Calculations on polar orthorhombic (Pca21) HfO2 (clamped to the polar phase's (011) plane at 0% biaxial strain, in its own lowest orientation) with r2SCAN+rVV10 (remark: not checked against measurements) yield a calculated band-gap energy of 4.98 eV.
With HSE06 on r2SCAN+rVV10 geometries, we obtain for AlN (wurtzite), Zn content 4.17% and Zr content 4.17% of cation sites (stress-free, one quasi-random Al44Zn2Zr2N48 cell, uniform polarization reversal through the layered hexagonal structure) a calculated band-gap energy (at the transition state) of 3.92 eV.
With HSE06 on r2SCAN+rVV10 geometries, we obtain for Pca2₁ ZrO2 with 3.12% Be on cation sites, compensated by vacancies on 1.56% of O sites (stress-free, one quasi-random Zr31BeO63 cell, uniform polarization reversal through the tetragonal structure) a calculated band-gap energy (at the transition state) of 5.55 eV.
Calculations on Pca2₁ Hf0.5Zr0.5O2 with 6.25% Sc on cation sites, compensated by vacancies on 1.56% of O sites ((111) film at 0% biaxial strain, one quasi-random Hf15Zr15Sc2O63 cell) with HSE06 on r2SCAN+rVV10 geometries (remark: not checked against measurements) yield a calculated band-gap energy (counting any defect levels) of 5.02 eV.
Calculations on polar orthorhombic (Pca21) HfO2 with Mg on 3.12% of the cation sites and compensating vacancies on 1.56% of the O sites ((111) film at -1% biaxial strain, one quasi-random Hf31MgO63 cell, uniform polarization reversal through the tetragonal structure) with HSE06 on r2SCAN+rVV10 geometries yield a calculated band-gap energy (at the transition state) of 5.85 eV.
With HSE06 on r2SCAN+rVV10 geometries, we obtain for Pca2_1 HfO2:(Al,Sc) with 3.12% Al and 3.12% Sc on the cation sublattice and 1.56% charge-compensating V_O on the O sublattice (stress-free, one quasi-random Hf30AlScO63 cell, uniform polarization reversal through the tetragonal structure) a calculated band-gap energy (at the transition state) of 5.84 eV.
Calculations on planar-constrained hexagonal h-AlN with 8.33% of the cations replaced by Mg and 8.33% by Ti (clamped to the wurtzite phase's (0001) plane at 0% biaxial strain, one quasi-random Al40Mg4Ti4N48 cell) with HSE06 on r2SCAN+rVV10 geometries (remark: this method missed its lab check) yield a calculated band-gap energy (counting any defect levels) of 2.22 eV.
With HSE06 on r2SCAN+rVV10 geometries, we obtain for rutile TiO2 with 2 La for Ti and 1 O vacancy in 8 formula units (lowest arrangement found, stress-free, space group P1) (remark: not checked against measurements; the rutile cell is probably only metastable; the rutile cell is partly reconstructed) a calculated band-gap energy of 4.32 eV.
Calculations on cation-anion co-doped ZrO2 (Y on 6.25% of metal sites, F on 3.12% of anion sites) in the antipolar orthorhombic Pbca phase (stress-free, one quasi-random Zr30Y2O62F2 cell) with LDA (remark: not checked against measurements) yield a calculated band-gap energy (counting any defect levels) of 3.82 eV.
Calculations on wurtzite AlN with Ca on 16.7% of the cation sites and Si on 16.7% of the cation sites ((0001) film at 0% biaxial strain, one quasi-random Al32Ca8Si8N48 cell) with r2SCAN (remark: the same calculation in HSE06 missed its lab check) yield a calculated band-gap energy (counting any defect levels) of 2.92 eV.
Calculations on a rutile-type TiO2–GeO2 superlattice with (100) interfaces (3 and 1 cation planes in turn, stress-free, space group P2/m) with DD-PBE0 on r2SCAN+rVV10 geometries (remark: not checked against measurements) yield a calculated band-gap energy of 2.97 eV.
With HSE06 on r2SCAN+rVV10 geometries, we obtain for AlN (wurtzite), Ca content 16.7% and Ti content 16.7% of cation sites (stress-free, one quasi-random Al32Ca8Ti8N48 cell) (remark: this method missed its lab check) a calculated band-gap energy (counting any defect levels) of 2.48 eV.
Calculations on Pca2₁ Hf0.5Zr0.5O2 with 6.25% Er on cation sites, compensated by vacancies on 1.56% of O sites ((111) film at -2% biaxial strain, one quasi-random Hf15Zr15Er2O63 cell) with r2SCAN (remark: not checked against measurements; 4f levels left out) yield a calculated band-gap energy (counting any defect levels) of 3.84 eV.
With HSE06, we obtain for Hf0.5Zr0.5O2, tetragonal, S.G. P42/nmc, cation sites 3.12% Y and 3.12% Ta (stress-free, one quasi-random Hf15Zr15YTaO64 cell) (remark: not checked against measurements) a calculated band-gap energy (counting any defect levels) of 5.66 eV.
Calculations on polar orthorhombic (Pca21) Hf0.5Zr0.5O2 with Al on 3.12% of the cation sites, Y on 3.12% of the cation sites and compensating vacancies on 1.56% of the O sites (stress-free, one quasi-random Hf15Zr15AlYO63 cell) with HSE06 on r2SCAN+rVV10 geometries (remark: not checked against measurements) yield a calculated band-gap energy (counting any defect levels) of 5.30 eV.
Calculations on non-polar orthorhombic (Pbcn) HfO2 with In on 12.5% of the cation sites and Ta on 12.5% of the cation sites (stress-free, one quasi-random Hf24In4Ta4O64 cell) with HSE06 on r2SCAN+rVV10 geometries (remark: not checked against measurements) yield a calculated band-gap energy (counting any defect levels) of 5.61 eV.
Calculations on orthorhombic antipolar Hf0.5Zr0.5O2 (space group No. 61, Pbca) containing titanium on 3.12% of its cation sites (stress-free, one quasi-random Zr16Hf15TiO64 cell) with r2SCAN+rVV10 (remark: not checked against measurements) yield a calculated band-gap energy (counting any defect levels) of 3.48 eV.
With HSE06, we obtain for GaN (wurtzite), Zn content 25% and Mo content 8.33% of cation sites (stress-free, one quasi-random Ga32Zn12Mo4N48 cell) (remark: this method missed its lab check) a calculated band-gap energy (counting any defect levels) of 1.03 eV.
Calculations on Pca2₁ ZrO2 with 3.12% Co on cation sites, compensated by vacancies on 1.56% of O sites (stress-free, one quasi-random Zr31CoO63 cell, uniform polarization reversal with the polar and spacer layers swapping roles) with HSE06 on r2SCAN+rVV10 geometries yield a calculated band-gap energy (at the transition state) of 4.41 eV.
Calculations on the WSe2/Ga2Se3 heterobilayer with polar α-In2Se3-type Ga2Se3 (2×2 on √3×√3 cells, rotated by 30°, the polar layer strained to fit, the polar layer's dipole away from WSe2, which lies on its sixfold side) with HSE06 on r2SCAN+rVV10 geometries (remark: not checked against measurements) yield a calculated band-gap energy of 0.70 eV.
With HSE06 on r2SCAN+rVV10 geometries, we obtain for wurtzite ZnO with Li on 4.17% of the cation sites and Ga on 4.17% of the cation sites (stress-free, one quasi-random Zn44Li2Ga2O48 cell, uniform polarization reversal through the layered hexagonal structure) a calculated band-gap energy (at the transition state) of 2.62 eV.
Calculations on polar orthorhombic (Pca21) ZrO2 with Sc on 6.25% of the cation sites and compensating vacancies on 1.56% of the O sites ((111) film at -3% biaxial strain, one quasi-random Zr30Sc2O63 cell, lowest unconstrained path found for polarization reversal in 32 formula units) with HSE06 on r2SCAN+rVV10 geometries yield a calculated band-gap energy (at the transition state) of 5.22 eV.
Calculations on SrZrO3 crystallized in a perovskite lattice ((110) film at +2% biaxial strain, space group Pnma) with HSE06 on r2SCAN+rVV10 geometries (remark: not checked against measurements) yield a calculated band-gap energy of 5.19 eV.
Calculations on Pca2₁ Hf0.5Zr0.5O2 with 6.25% La on cation sites, compensated by vacancies on 1.56% of O sites (clamped to the polar phase's (111) plane at -3% biaxial strain, in its own lowest orientation, one quasi-random Hf15Zr15La2O63 cell) with r2SCAN (remark: not checked against measurements) yield a calculated band-gap energy (counting any defect levels) of 4.23 eV.
With HSE06, we obtain for Er-substituted wurtzite GaN (25% cation-site substitution) (stress-free, one quasi-random Ga36Er12N48 cell) (remark: this method missed its lab check; 4f levels left out) a calculated band-gap energy (counting any defect levels) of 3.08 eV.
With HSE06 on r2SCAN+rVV10 geometries, we obtain for polar orthorhombic (Pca21) Hf0.5Zr0.5O2 with Ga on 6.25% of the cation sites and compensating vacancies on 1.56% of the O sites ((111) film at +1% biaxial strain, one quasi-random Hf15Zr15Ga2O63 cell, lowest unconstrained path found for polarization reversal in 32 formula units) a calculated band-gap energy (at the transition state) of 5.25 eV.
With DD-PBE0 on r2SCAN+rVV10 geometries, we obtain for Ca2SnO4 (space group Pbca) a calculated band-gap energy of 5.62 eV. When Ca2SnO4 (Pbam) is measured, the band gap is 5.05 eV.
Calculations on planar-constrained hexagonal h-GaN with 16.7% of the cations replaced by La (clamped to the wurtzite phase's (0001) plane at -1% biaxial strain, one quasi-random Ga40La8N48 cell) with r2SCAN+rVV10 (remark: the same calculation in HSE06 missed its lab check) yield a calculated band-gap energy (counting any defect levels) of 1.30 eV.
With HSE06 on r2SCAN+rVV10 geometries, we obtain for tetragonal (P42/nmc) HfO2 with In on 6.25% of the cation sites and compensating vacancies on 1.56% of the O sites (stress-free, one quasi-random Hf30In2O63 cell) (remark: not checked against measurements; the tetragonal cell is distorted, and is tetragonal only on average) a calculated band-gap energy (counting any defect levels) of 5.17 eV.
Calculations on rs-GaN doped with 6.25 cat.% Mg and compensated by V_N on 2.08% of the N sites (stress-free, one quasi-random Ga45Mg3N47 cell) with PBEsol (remark: the same calculation in HSE06 missed its lab check) yield a calculated band-gap energy (counting any defect levels) of 0.56 eV.
Calculations on HfO2, tetragonal, S.G. P42/nmc, cation sites 12.5% Sc and 12.5% Nb (stress-free, one quasi-random Hf24Sc4Nb4O64 cell) with r2SCAN (remark: not checked against measurements) yield a calculated band-gap energy (counting any defect levels) of 3.70 eV.
Calculations on Pca2₁ ZrO2 with 6.25% Ga on cation sites, compensated by vacancies on 1.56% of O sites ((001) film at +3% biaxial strain, one quasi-random Zr30Ga2O63 cell) with HSE06 on r2SCAN+rVV10 geometries (remark: not checked against measurements; the polar phase is strongly distorted) yield a calculated band-gap energy (counting any defect levels) of 5.00 eV.